Simulation summary

r2SCAN+rVV10 gives the reaction Ru(EtCp)2 → C14H17Ru* + H* (by C-H scission; Ru(EtCp)2 = bis(ethylcyclopentadienyl)ruthenium) at a full inhibitor layer of pentanenitrile (bound by BuCN → C5H8N* + ½ H2; 2.5 per nm²) on Ru (0001), bare (A = 1.57 nm² per cell) (remark: an unconfirmed saddle) a Bader charge of the reacting Ru atom at the transition state of 0.11 e, a Bader charge of the reacting C atom at the transition state of -0.24 e and a Bader charge of the reacting H atom at the transition state of -0.01 e.